Computed values

1. otherwise bare NiSi(010) slab (Pnma, with b the smallest lattice parameter) carrying 7.1 Br adatoms per nm², in-plane supercell area: 1.13 nm2: r2SCAN+rVV10 (remark: a rebuilt layer, which a real surface needn't reach; from a provisional projection; the starting surface has a lower form) ICOHP_avg of unbroken back bonds to Ni and Si (pre-modification, surface Si that bonds to 1 added Br) -2.22 eV, average ICOHP per intact back bond to Ni or Si on the modified surface, for surface Si coordinated by 1 added Br -2.29 eV